Computed values

| compound | case | theory | remark | areal number density of film O to electrode Mo contacts [per nm²] | shortest O(film)–Mo(electrode) distance [Å] | mean interfacial bond length between film O and electrode Mo [Å] | areal number density of film F to electrode Mo contacts [per nm²] | shortest F(film)–Mo(electrode) distance [Å] | mean interfacial bond length between film F and electrode Mo [Å] |
|---|---|---|---|---|---|---|---|---|---|
| (001)-oriented polar orthorhombic ZrO2 (space group Pca2_1) between short-circuited (110)-oriented molybdenum electrodes | 8 cation planes thick, bcc Mo strained to fit the film, abrupt single-domain model, polarization counted from cubic fluorite, with 1/2 O removed and 1/2 F added for each outermost cation at its top interface, polarized toward the top interface, at the interface that the polarization points toward | r2SCAN+rVV10 | not checked against measurements | 5.0 | 2.14 | 2.18 | 2.5 | 2.24 | 2.30 |